Calculated properties

Compound & Symmetry & System & Method & Remark & Result \\
\hline
tetragonal GaBN$_2$ & P$\bar{4}$m2 & +2% uniaxial strain along [110] & PBEsol & doubtful: the result may have an error that comes from the set-up or the analysis & hole mass (harmonic mean over directions) 0.546 m_e \\
monoclinic C$_{12}$H$_4$Cl$_4$S$_4$ & P2$_1$/c & at 2 GPa & r²SCAN+D3(BJ)-ATM & - & hole mass (harmonic mean over directions) 4.588 m_e \\
tetragonal WNb$_2$HfO$_{10}$ & P4 & at 10 GPa & AM05 & doubtful & hole mass (harmonic mean over directions) 0.575 m_e \\
triclinic C$_8$H$_7$BrO$_2$Ru & P$\bar{1}$ & - & rVV10 & doubtful & hole mass (harmonic mean over directions) 6.722 m_e \\
orthorhombic ZnPb$_2$CdO$_4$ & Imm2 & at 7.5 GPa & r2SCAN & - & hole mass (harmonic mean over directions) 0.612 m_e \\
tetragonal TiCa$_2$O$_4$ & P4$_1$22 & +1.5% uniaxial strain along [001] & r2SCAN & - & hole mass (harmonic mean over directions) 2.086 m_e \\
rhombohedral SnGe$_4$S$_3$Te$_2$ & R3m & +0.8% biaxial strain in the (0001) plane & PBEsol & doubtful: the gap is so narrow that the bands may be inverted & hole mass (harmonic mean over directions) 0.189 m_e \\
trigonal ZnBaO$_2$ & P3$_1$21 & -1.6% biaxial strain in the (10-10) plane & mBJ & - & hole mass (harmonic mean over directions) 3.008 m_e \\
monoclinic HgBr$_3$ & C2 & - & PBEsol & - & hole mass (harmonic mean over directions) 1.792 m_e \\
monoclinic C$_7$H$_3$IN$_4$ & P2$_1$ & at 1.5 GPa & LDA & doubtful & hole mass (harmonic mean over directions) 1.296 m_e \\
vacancy-ordered double perovskite Rb2PtCl6 & Fm-3m & -0.5% biaxial strain in the (001) plane & MS-PBEl & doubtful & hole mass (harmonic mean over directions) 2.781 m_e \\
LiS & P63/mmc & +4.5% biaxial strain in the (0001) plane & MS-PBEl & - & hole mass (harmonic mean over directions) 1.019 m_e; energy relative to the unstrained cell 17.31 meV/atom; mean in-plane stress, positive in tension 3.421 GPa \\
monoclinic Sr$_4$Ba$_2$N$_3$H$_3$ & C2/m & +1.5% biaxial strain in the (010) plane & PBEsol & doubtful & hole mass (harmonic mean over directions) 1.640 m_e \\
monoclinic TlH$_2$N & P2$_1$/m & - & rev-vdW-DF2 & - & hole mass (harmonic mean over directions) 0.868 m_e \\
trigonal AlRuKH$_6$ & P312 & - & PBEsol & doubtful & hole mass (harmonic mean over directions) 3.545 m_e \\
monoclinic ZnNaCsS$_2$ & C2/c & -3% uniaxial strain along [100] & r2SCAN & - & hole mass (harmonic mean over directions) 0.898 m_e; energy relative to the unstrained cell 1.486 meV/atom; uniaxial stress, positive in tension -0.591 GPa \\
C30H20 & P-1 & at 1 GPa & HISS & doubtful & hole mass (harmonic mean over directions) 5.722 m_e \\
Ne & Fm-3m & - & HSE03 & doubtful & hole mass (harmonic mean over directions) 5.632 m_e \\
CaPdO3 & P63/mmc & at 8 GPa & r2SCAN & - & hole mass (harmonic mean over directions) 1.953 m_e \\
Pb5ZnSe6 & C2/m & - & EV93 & - & hole mass (harmonic mean over directions) 0.360 m_e \\
bromoform (CHBr3) & P63 & at 2 GPa & LDA & doubtful & hole mass (harmonic mean over directions) 1.714 m_e \\
monoclinic Pt$_4$K$_2$SeS$_5$ & Cm & - & r2SCAN & doubtful: two programs disagree under PBEsol & hole mass (harmonic mean over directions) 1.633 m_e \\
orthorhombic Br & Cmce & at 1 GPa & rVV10 & doubtful & hole mass (harmonic mean over directions) 0.344 m_e \\
monoclinic InSbF$_6$ & C2/m & +3% uniaxial strain along [100], other dimensions held & r2SCAN & doubtful & hole mass (harmonic mean over directions) 1.227 m_e \\